optPBE-vdW run on Pd2Te3(11-20) surface in R-3m, 8.1 Å thin film (remark: doubtful: it includes the strain energy of another functional's geometry) finished: surface energy = 0.70 J/m2